formula  symmetry  case  theory  remark  static relative permittivity
cubic Ca4Ga6O13  I-43m  -  DFT (PBEsol)  -  7.5
orthorhombic InAl4SbAs4  Imm2  +1% biaxial strain in the (001) plane  r2SCAN meta-GGA  -  11.6
tetragonal FrRbK2OCl2  I4mm  -  r2SCAN+D3(BJ)-ATM  -  8.8
monoclinic GaAlB2N4  Pm  -  DFT (PBEsol)  -  10.2
BaCaOS  P63mc  -  r2SCAN meta-GGA  -  9.5
NaAlAsH  P63mc  at 9 GPa  DFT (PBEsol)  -  9.7
tetragonal CsTl2NbSe4  I-42m  on the lattice of RbTl2NbSe4  DFT (PBEsol)  -  15.1
monoclinic Rb2Ag2ThS4  C2/m  on the lattice of K2Ag2ThS4  DFT (PBEsol)  -  10.9
Ga5In3N8  P3m1  -  r2SCAN meta-GGA  doubtful  11.6
tetragonal YIn2GaN4  P-42m  on the lattice of YScIn2N4  r2SCAN meta-GGA  doubtful  13.4
benitoite-type BaSi4O9  -  -  r2SCAN meta-GGA  -  7.9
CsKRb2Ag4Te4  I4mm  -  DFT (PBEsol)  doubtful  12.3
monoclinic Sc2AlGaN4  C2/m  -1.2% biaxial strain in the (001) plane  r2SCAN meta-GGA  -  34.6
cubic Ba2SrSO6  Fm-3m  -  r2SCAN meta-GGA  -  15.4
Ba3MoO6  C2/m  -0.75% biaxial strain in the (001) plane  r2SCAN meta-GGA  -  34.0
rhombohedral barium hexafluoronickelate(IV) (BaNiF6)  R-3m  +1% uniaxial strain along [1-100]  r2SCAN meta-GGA  -  7.9